Calculations on cobalt on a zirconium site at an I2-type (0001) stacking fault in hexagonal zirconium (P63/mmc, no. 194) with DFT-r2SCAN yield a magnetic moment of Co (on the site nearest the fault plane) of 1.98 μB and a magnetic moment of Co (far from the fault) of 1.72 μB.
Calculations on the cobalt impurity atom on the (111) facet of cubic iridium (Fm-3m, no. 225) (surface: vicinal (332) (unreconstructed), step: B (close-packed, triangular microfacet), terrace width: 12.5 Å, line density: 1 Co/8.1 Å of step, site: substitutional Co_Ir (top layer, step foot)) with RPBE on rescaled PBEsol geometries yield a magnetic moment of Co of 1.6 μB.
Calculations on the cobalt impurity atom on the (0001) facet of hexagonal ruthenium metal (P63/mmc, no. 194) (stepped (01-19), unreconstructed, step type: A (close-packed, square microfacet), step sequence: alternating A/B, avg. terrace width: 10.5 Å, Co line density: 1 per 8.1 Å of step, Co adatom site: terrace fcc hollow) with DFT-PBEsol yield a magnetic moment of Co of 1.7 μB.